Computed values

When scandium gallium aluminum oxide (ScGa2AlO6) (space group R3, no. 146) is calculated with DFT-PBEsol, the elastic constant C33 is 312.6 GPa, the elastic constant C44 is 86.27 GPa, the Poisson's ratio (Hill average) is 0.303, the longitudinal speed of sound in a polycrystal is 8.016 km/s, the transverse speed of sound in a polycrystal is 4.258 km/s and the elastic Debye temperature is 660.9 K.